{"formula": "monoclinic (P21/c) ZrO2 with Si on 6.25% of the cation sites and Ce on 6.25% of the cation sites", "case": "stress-free, one quasi-random Zr28Si2Ce2O64 cell", "xc": "PBEsol", "remark": "not checked against measurements; the monoclinic phase is strongly distorted", "energy relative to the polar Pca21 phase [meV per formula unit]": -55.9}
{"formula": "amorphous In-Ga-Zn oxide (In:Ga:Zn = 1:4:1)", "case": "Ga atom (bonded to 5 O at 1.85 to 2.04 Å), defect-free, quenched sample 5", "xc": "r²SCAN", "remark": "such values missed their lab check; a learned potential made the glass", "quadrupole coupling C_Q of ⁷¹Ga [MHz]": -14.6, "field-gradient asymmetry η": 0.78}
{"formula": "diffusion of the pair of substitutional Mo and a vacancy on Al sites along the Σ5 (310)[001] symmetric tilt grain boundary in CsCl-type IrAl", "xc": "r²SCAN", "remark": "not checked against measurements; not relaxed in its magnetic state", "segregation energy from the same defect in bulk IrAl (negative if bound) [eV]": -1.48}
{"formula": "reaction Ti(CH3CH(CH3)O)4* + H* → Ti(CH3CH(CH3)O)3* + CH3CH(CH3)OH* on Si/Ti-terminated Ti5Si3(0001)", "xc": "optB88-vdW//rev-vdW-DF2", "remark": "this method puts whole depositions too far uphill; the program warned about an electronic state", "reaction energy (each species adsorbed separately) [eV]": 1.44}
{"formula": "surface reaction SiFCH3(a) → CH3(a) + SiF(a) on ZrSi2(021) terminated by Si (cell with c < a < b)", "xc": "r²SCAN+rVV10//rev-vdW-DF2", "remark": "not checked against measurements", "reaction energy (each species adsorbed separately) [eV]": -0.57}
{"formula": "4H-SiC", "sg": "P63mc", "case": "Ru on C's site, 4H polytype, quasi-cubic (k) C site, neutral, averaged over directions", "xc": "HSE06 (partly with r²SCAN force constants) + T-matrix and Boltzmann transport", "remark": "the same calculation in r2SCAN missed its lab check; rough, as it's largely extrapolated to long waves; from a small supercell, whose images affect the defect strongly; rough, as it relaxed to another structure than r2SCAN's; that move may be an artifact of one k-point", "lattice thermal conductivity at 300 K (1e21 defects/cm³) [W/(m K)]": 48.9}
{"formula": "low quartz (SiO2)", "case": "tin-phosphorus pair (Sn_Si–P_Si), charge 0, spin 1/2, about C1 symmetry, nucleus: O with 1 Si at 1.60 Å and 1 Sn at 2.02 Å, 2.02 Å from the atom with the most spin", "xc": "PBEsol on HSE06 geometries", "isotropic ¹⁷O hyperfine coupling a [MHz]": -81.4, "axial ¹⁷O hyperfine coupling b (A∥ = a + 2b) [MHz]": -30.3, "quadrupole coupling eQVzz/h of ¹⁷O [MHz]": 3.95, "net spin on the atom (in its Voronoi cell) [electrons]": 0.186}
{"formula": "a-Si3N4 surface at coverages of 4.3 nm⁻² for NH2 and 4.3 nm⁻² for NH", "case": "etch step (*N)2SiF2 + HF(g) + NH3(g) → (*N)SiF3 + *NH + NH3(g) (HF breaking the Si-N back bond, with NH3 as the proton's relay; once the site has reacted with 1 HF), Si center, neighbors before reaction F (1.59 Å), F (1.60 Å), N (1.71 Å) and N (1.73 Å), scission of the 1.71 Å bond, 1.16 nm² cell", "xc": "r²SCAN+rVV10", "remark": "its edge-sharing tetrahedra may be unusually reactive; one patch of a glass that a learned potential made; one site of one small amorphous model; the surface is metastable, as it has a lower form", "zero-point correction to the reaction energy (from the separated reactants to the separated products) [eV]": 0.12}
{"formula": "chlorine-doped 2H-WSe2 (P63/mmc) at a doping level of 6.7×10²⁰ atoms/cm³ (2.08% Se-site substitution)", "case": "non-SOC calculation, bulk layered phase, ordered array of charge-neutral dopants, undoped lattice constants from r2SCAN+rVV10", "xc": "LAK on r²SCAN+rVV10 geometries", "remark": "the same calculation in HSE06 missed its lab check; the sampled k-points may miss some valleys", "optical effective mass (undoped host with as many electrons in jellium) [m_e]": 0.567, "unscreened plasma energy (undoped host with as many electrons in jellium) [eV]": 1.28}
{"formula": "ZnO (P63mc) with V on 1.39% of the Zn sites (5.9×10²⁰ cm⁻³)", "case": "periodic array of neutral dopants, at the undoped r2SCAN lattice, no spin-orbit coupling", "xc": "TASK on r²SCAN geometries", "remark": "the same calculation in HSE06 missed its lab check", "Fermi level above the valence band edge [eV]": 2.846, "rise of the absorption edge [eV]": 0.870, "optical effective mass of the electrons [m_e]": 0.409, "unscreened plasma energy [eV]": 1.41}
{"formula": "MgO", "sg": "Fm-3m", "case": "Co on Mg's site, charge 0, spin 3/2, about D2h symmetry, nucleus: Co with 6 O at 2.12 to 2.13 Å, part of the defect and with the most spin", "xc": "r²SCAN on HSE06 geometries", "remark": "not checked against measurements", "quadrupole coupling eQVzz/h of ⁵⁹Co [MHz]": -111}
{"formula": "amorphous Ga-Zn oxide (Ga:Zn = 5:1)", "case": "O atom (bonded to 2 Ga and 1 Zn; 2.87 Å from the defect) at an O vacancy (charge +2; the missing O was bonded to 3 Ga; nearest metals Ga at 2.0 Å, Ga at 2.2 Å, Ga at 2.2 Å, Ga at 3.1 Å and Ga at 3.6 Å)", "xc": "r²SCAN", "remark": "such values missed their lab check; a learned potential made the glass", "quadrupole coupling C_Q of ¹⁷O [MHz]": 5.13, "field-gradient asymmetry η": 0.70}
{"formula": "NiSi2", "sg": "Fm-3m", "case": "random substitution of silicon by chlorine, 12.1 defects per 100 lattice sites, i.e. 18% of the Si sublattice", "xc": "PBEsol", "remark": "the lattice partly rebuilt itself on relaxing; a cell changed shape, which a film might not allow", "root-mean-square displacement of the atoms from their lattice sites [Å]": 0.67, "largest principal strain against the perfect crystal at equal volume (in any cell, uncertain by up to 2 points) [%]": 6.9}
{"formula": "acid dissociation [Sn(C6H6O7)(H2O)] ⇌ [Sn(C6H5O7)(H2O)]⁻ + H⁺ in water", "case": "ligand, in any protonation state: citrate", "xc": "PBE0-D3(BJ)/SMD//B3LYP-D4 with no outer waters and a literature proton hydration energy", "remark": "the same calculation in ωB97M-V/SMD missed its lab check; the method's mean absolute error on like measurements is 4.1 log units", "pKa at 25 °C": 1.4}
{"formula": "AlN(10-10) (bare)", "case": "band of the symmetric Si-C stretch of CH3 bonded to Si (mixed with the antisymmetric Al-N stretch of N bonded to three Al and Si; the lower in wavenumber of 2 such; one mode per cell) at the reacting site after the step SiMe3(NMe2) → SiMe3* + NMe2*, 0.9 nm² surface cell", "xc": "r²SCAN+rVV10", "remark": "the product may have lower forms", "mean length of the stretching bonds [Å]": 1.867, "Cartesian force constant between the bond's two atoms (along the bond) [eV/Å²]": 14.6, "share of the named motion in the band [%]": 55}
{"formula": "Co", "sg": "Fm-3m", "case": "close-packed B-type step (triangular microfacet) on the (111) surface, Co atom coordinated by 9 atoms within 2.94 Å, non-reconstructed (331) vicinal with single-height steps separating terraces of width 5.0 Å", "xc": "PBEsol", "outward displacement from the bulk site (normal to the vicinal surface) [Å]": -0.03, "mean change in its bond lengths from the bulk [%]": -1.2, "centre of its occupied d states (relative to the Fermi level) [eV]": -2.12, "atomic magnetic moment [μB]": 1.73}
{"formula": "ZnO", "sg": "P63mc", "case": "wurtzite-type, equal biaxial tensile strain parallel to (11-20), out-of-plane lattice parameter optimized", "xc": "RPBE", "mean in-plane true stress (at 11% biaxial strain) [GPa]": 17.1, "mean in-plane true stress (at 11.4% biaxial strain) [GPa]": 17.3, "mean in-plane true stress (at 12% biaxial strain) [GPa]": 17.0, "mean in-plane true stress (at 14% biaxial strain) [GPa]": 13.1}
{"formula": "initially unpassivated silver (111) surface with nitrogen adsorbed to an areal density of 13.9 atoms/nm²", "case": "reaction 1/2 N2(g) → N(surface), 0.86 nm² supercell", "xc": "r²SCAN+rVV10", "remark": "this method missed its lab check; a rebuilt layer, which a real surface needn't reach; the slab may be too thin", "mean reaction energy (from zero up to this coverage) [eV]": 2.60, "mean reaction energy (from 10.4 per nm² up to this coverage) [eV]": 2.97}
{"formula": "Al(acac)(CH3)2* → Al(CH3)2* + acac* on the Al-terminated Ni2Al3(10-11) surface", "case": "acac: acetylacetonate", "xc": "optB88-vdW//rev-vdW-DF2", "remark": "this method puts whole depositions too far uphill", "reaction energy (each species adsorbed separately) [eV]": 0.67}
{"formula": "reaction of IrCl3 with SiH2Cl2 to form Ir(SiHCl2)Cl2 and HCl in the gas phase", "xc": "ωB97X-D3(BJ)", "transition-state entropy at 298 K and 1 bar (relative to the separated reactants, triplet path, step 1 of 2) [J/(mol K)]": -179.0, "zero-point contribution to the transition-state enthalpy (relative to the separated reactants, triplet path, step 1 of 2) [kJ/mol]": 1.1}
{"formula": "reaction HI* → H* + I* on Ir(111) precovered with 1.9 hfac per nm²", "case": "1.61 nm² cell, hfac: hexafluoroacetylacetonate", "xc": "rev-vdW-DF2", "remark": "the saddle is mainly another motion than the bond's breaking", "I-H distance in the transition state (breaking bond) [Å]": 1.68, "magnitude of the transition state's imaginary frequency (rigid slab) [cm-1]": 300, "net Bader charge on the adsorbate in the transition state [e]": 0.30, "zero-point correction to the forward barrier [eV]": -0.04}
{"formula": "Si4O5N2 film on the Si(001) substrate", "case": "O vacancy with added H (charge 0; spin moment 1 μB; 0.3 Å into the amorphous Si4O5N2 from the interface; nearest its centre are H at 0.3 Å, Si at 1.5 Å and Si at 2.1 Å) in a stack", "xc": "PBEsol on HSE06 geometries", "remark": "atoms' shifts narrowly missed their lab check; one small model of the interface", "initial-state Si 2p binding-energy shift caused by the defect (one atom 3.8 Å from the defect's centre) [eV]": 0.01, "initial-state Si 2p binding-energy shift caused by the defect (mean over 2 atoms 3.9 Å from the defect's centre) [eV]": 0.01, "initial-state O 1s binding-energy shift caused by the defect (one atom 4.0 Å from the defect's centre) [eV]": 0.04}
{"formula": "fcc Cu Σ9 (114)[1-10] symmetrical tilt grain boundary containing Si", "case": "taking the place of copper atoms, 3.69 solute atoms per square nanometre", "xc": "PBEsol + Landauer transport", "remark": "the same calculation in r2SCAN missed its lab check on pure metals' clean boundaries; a lower structure may exist; may not be converged", "specific resistance added to the clean boundary's [fΩ m²]": 0.154, "specific resistance [fΩ m²]": 0.271, "mean electron reflection probability [%]": 23.6, "Landauer conductance per area [×10¹⁵ S/m²]": 0.8680}
{"formula": "beta-Ga2O3", "case": "vacancy-calcium pair (V_O–Ca_Ga), lowest-energy configuration for each charge state", "xc": "r²SCAN", "remark": "its two charges lie on unlike sites or axes; not checked against measurements", "transition level above valence band (+1/-1) [eV]": 2.11, "pressure coefficient of the transition level's height above the valence band (+1/-1) [meV/GPa]": -7, "pressure coefficient of the transition level's depth below the conduction band (+1/-1) [meV/GPa]": 52}